Simulation summary

With r²SCAN shifted to the HSE06 gap, we obtain for TlBiMg2O6 (space group R3) a calculated E_onset − E_g of 0.22 eV, a threshold energy for direct absorption of 10 per micrometer of 2.89 eV, an optical absorption coefficient for vertical transitions at a wavelength of 589 nm of 0.63 per μm and an ideal PCE at 0.5 μm absorber thickness (direct transitions only) of 17.0 %.
With r²SCAN+rVV10 shifted to the HSE06 gap, we obtain for AgGeTe3 (space group Cc) a calculated E_onset − E_g of 0.23 eV, a threshold energy for direct absorption of 10 per micrometer of 1.55 eV, an optical absorption coefficient for vertical transitions at a wavelength of 589 nm of 39 per μm and an ideal PCE at 0.5 μm absorber thickness (direct transitions only) of 26.6 %.
With r²SCAN+rVV10 shifted to the HSE06 gap, we obtain for NaSr2NpTe4 (space group P2/m) a calculated E_onset − E_g of 0.31 eV, a threshold energy for direct absorption of 10 per micrometer of 2.85 eV, an optical absorption coefficient for vertical transitions at a wavelength of 589 nm of 2.9 per μm and an ideal PCE at 0.5 μm absorber thickness (direct transitions only) of 20.7 %.
With r²SCAN shifted to the HSE06 gap, we obtain for orthorhombic NpHgPb2O8 (space group Cmmm) a calculated E_onset − E_g of 0.61 eV, a threshold energy for direct absorption of 10 per micrometer of 2.42 eV, an optical absorption coefficient for vertical transitions at a wavelength of 589 nm of 0.089 per μm and an ideal PCE at 0.5 μm absorber thickness (direct transitions only) of 12.9 %.
Calculations on orthorhombic Bi2AgSbS5 (space group Cmc21) with r²SCAN shifted to the HSE06 gap with spin–orbit coupling yield a calculated E_onset − E_g of 0.11 eV, a threshold energy for direct absorption of 10 per micrometer of 1.74 eV, an optical absorption coefficient for vertical transitions at a wavelength of 589 nm of 24 per μm and an ideal PCE at 0.5 μm absorber thickness (direct transitions only) of 23.6 %.
Calculations on monoclinic SnRb2AsH (space group P21/m) with r²SCAN+rVV10 shifted to the HSE06 gap yield a calculated E_onset − E_g of 0.09 eV, a threshold energy for direct absorption of 10 per micrometer of 2.44 eV, an optical absorption coefficient for vertical transitions at a wavelength of 589 nm of 3.6 per μm and an ideal PCE at 0.5 μm absorber thickness (direct transitions only) of 27.2 %.
With r²SCAN+rVV10 shifted to the HSE06 gap, we obtain for Cs2SnSbH (space group P21/m) a calculated E_onset − E_g of 0.43 eV, a threshold energy for direct absorption of 10 per micrometer of 2.27 eV, an optical absorption coefficient for vertical transitions at a wavelength of 589 nm of 3.5 per μm and an ideal PCE at 0.5 μm absorber thickness (direct transitions only) of 23.4 %.
Calculations on orthorhombic MgSe2 (space group Pnnm) with r²SCAN shifted to the HSE06 gap yield a calculated E_onset − E_g of 0.35 eV, a threshold energy for direct absorption of 10 per micrometer of 2.94 eV, an optical absorption coefficient for vertical transitions at a wavelength of 589 nm of 0.00 per μm and an ideal PCE at 0.5 μm absorber thickness (direct transitions only) of 13.9 %.
With r²SCAN+U shifted to the HSE06 gap, we obtain for CuCo3(PO4)4 (space group Pm) a calculated E_onset − E_g of 0.04 eV, a threshold energy for direct absorption of 10 per micrometer of 1.92 eV, an optical absorption coefficient for vertical transitions at a wavelength of 589 nm of 7.7 per μm and an ideal PCE at 0.5 μm absorber thickness (direct transitions only) of 27.8 %.
Calculations on Pb2InUS6 (space group R3) with r²SCAN+rVV10 shifted to the HSE06 gap yield a calculated E_onset − E_g of 0.35 eV, a threshold energy for direct absorption of 10 per micrometer of 2.69 eV, an optical absorption coefficient for vertical transitions at a wavelength of 589 nm of 0.11 per μm and an ideal PCE at 0.5 μm absorber thickness (direct transitions only) of 14.3 %.
Calculations on Ba2ScMoO6 (space group I4/mmm) with r²SCAN+U shifted to the HSE06 gap yield a calculated E_onset − E_g of 1.86 eV, a threshold energy for direct absorption of 10 per micrometer of 3.05 eV, an optical absorption coefficient for vertical transitions at a wavelength of 589 nm of 0.10 per μm and an ideal PCE at 0.5 μm absorber thickness (direct transitions only) of 3.8 %.
With r²SCAN shifted to the HSE06 gap, we obtain for orthorhombic Np2Sr2N5 (space group Ima2) a calculated E_onset − E_g of 0.02 eV, a threshold energy for direct absorption of 10 per micrometer of 2.08 eV, an optical absorption coefficient for vertical transitions at a wavelength of 589 nm of 11 per μm and an ideal PCE at 0.5 μm absorber thickness (direct transitions only) of 26.0 %.
Calculations on triclinic IrAgCa2O6 (space group P1) with r²SCAN shifted to the HSE06 gap yield a calculated E_onset − E_g of 0.10 eV, a threshold energy for direct absorption of 10 per micrometer of 1.69 eV, an optical absorption coefficient for vertical transitions at a wavelength of 589 nm of 54 per μm and an ideal PCE at 0.5 μm absorber thickness (direct transitions only) of 29.4 %.
Calculations on triclinic Ni5P4O16 (space group P-1) with r²SCAN+U shifted to the HSE06 gap yield a calculated E_onset − E_g of 0.01 eV, a threshold energy for direct absorption of 10 per micrometer of 1.34 eV, an optical absorption coefficient for vertical transitions at a wavelength of 589 nm of 13 per μm and an ideal PCE at 0.5 μm absorber thickness (direct transitions only) of 32.7 %.
Calculations on K3Np3HfS8 (space group R-3m) with r²SCAN+rVV10 shifted to the HSE06 gap yield a calculated E_onset − E_g of 0.09 eV, a threshold energy for direct absorption of 10 per micrometer of 1.79 eV, an optical absorption coefficient for vertical transitions at a wavelength of 589 nm of 23 per μm and an ideal PCE at 0.5 μm absorber thickness (direct transitions only) of 28.3 %.
With r²SCAN+rVV10 shifted to the HSE06 gap, we obtain for orthorhombic HgCaNa2Sb2 (space group Pmc21) a calculated E_onset − E_g of 0.19 eV, a threshold energy for direct absorption of 10 per micrometer of 1.69 eV, an optical absorption coefficient for vertical transitions at a wavelength of 589 nm of 35 per μm and an ideal PCE at 0.5 μm absorber thickness (direct transitions only) of 9.8 %.